DFT results

Task: estimate the r2SCAN+rVV10 result for C9H17NO4 [P21].
Answer: hole mass (along b) 4.8 m_e, hole mass (at 17° from the normal to the ab plane) 6.2 m_e and hole mass (at 17° from a) 22 m_e